Calculated properties

Formula  Space group  Theory  Net magnetic moment [μB per atom]
tetragonal FeCo$_{2}$Rh  I-4m2, tetragonal  PBEsol+SOC  1.49